{"compound": "Bi3 P1 Pt2", "space_group": "P2_1", "method": "revTPSS", "remark": "doubtful: it includes the strain energy of another functional's geometry", "E_form [eV/atom]": -0.20}
{"compound": "Cl2 Cs1 Cu1", "space_group": "Cmcm", "method": "PBEsol", "lowest optical phonon frequency at Γ (imaginary shown as negative) [1/cm]": -81.64}
{"compound": "AlB2-type ScB2", "space_group": "P6/mmm", "method": "optB86b-vdW", "calculated band gap [eV]": 0.00, "experiment": "band gap = 0 eV (a metal, no gap)"}
{"compound": "galena (PbS)", "method": "LDA", "isotropic shear modulus μ (Hill approximation) [GPa]": 36.16, "Hill Young's modulus E_H [GPa]": 91.76, "second-order elastic constant C11 [GPa]": 164.7, "second-order elastic constant C12 [GPa]": 16.83, "second-order elastic constant C44 [GPa]": 21.41, "experiment": "shear modulus = 31.9 GPa (galena, single crystal, 298 K), Young's modulus = 84 GPa (cubic, polycrystal, 293 K), C11 = 124 GPa (galena, 298 K), C12 = 29.8 GPa (cubic), C44 = 25 GPa (single crystal)"}